Computed values

According to PBEsol on HSE06 geometries, a Ge dangling bond (backed by three Ge) with added F (charge 0; 0.7 Å into the Ge from the interface; nearest its centre are F at 0.9 Å, Ge at 0.9 Å and Ge at 2.6 Å) in a stack of nitrided GeO2 on (001) germanium (remark: atoms' shifts narrowly missed their lab check; one small model of the interface) has a Ge 2p ΔBE due to the defect (initial state, single atom, r = 0.9 Å from the defect centre) of 0.38 eV, a Ge 2p ΔBE due to the defect (initial state, single atom, r = 2.6 Å from the defect centre) of -0.03 eV, a Ge 2p ΔBE due to the defect (initial state, single atom, r = 2.8 Å from the defect centre) of 0.03 eV, a Ge 2p ΔBE due to the defect (initial state, single atom, r = 2.9 Å from the defect centre) of 0.05 eV, an O 1s ΔBE due to the defect (initial state, single atom, r = 3.2 Å from the defect centre) of -0.24 eV and an O 1s ΔBE due to the defect (initial state, single atom, r = 3.4 Å from the defect centre) of -0.06 eV. At the PBEsol on HSE06 geometries level, a Si dangling bond (backed by two Si and one Ge) (charge 0; spin moment 1 μB; 0.6 Å into the Si0.5Ge0.5 from the Si0.5Ge0.5/SiO2 interface at the channel's upper face; nearest its centre are Si at 0.0 Å, Si at 2.4 Å and Ge at 2.4 Å) in a stack of HfO2/SiO2 on Si0.5Ge0.5(001) strained to Si (remark: atoms' shifts narrowly missed their lab check; one small model of the interface; the alloy is an ordered stand-in) shows a Ge 2p ΔBE due to the defect (initial state, single atom, r = 4.2 Å from the defect centre) of 0.00 eV and an O 1s ΔBE due to the defect (initial state, single atom, r = 4.3 Å from the defect centre) of -0.02 eV.